DFT results

With DFT-r2SCAN, we obtain for a Ga atom (neighbours O at 1.86, 1.91, 2.02 and 2.05 Å; H at 1.72 Å; nearest metal Zn at 2.63 Å; 1.72 Å from the defect) at an O vacancy holding one H (charge +1; as H on metal; the missing O was bonded to 1 Ga and 3 Zn; nearest metals Ga at 1.9 Å, Zn at 2.1 Å, Zn at 2.7 Å, Zn at 3.3 Å and Zn at 3.4 Å) in amorphous InGaZnO4 of low density (5.53 g/cm³) (remark: not checked against measurements; a learned potential made the glass; without the cell's charged background, about 0.2 eV higher per unit of positive charge; with the core hole its sign may differ) an initial-state Ga 1s core-level binding energy shift relative to the Ga average in the defect-free film of 0.48 eV and an initial-state gallium 1s core-electron binding energy minus that of the same atom without the defect of 0.32 eV.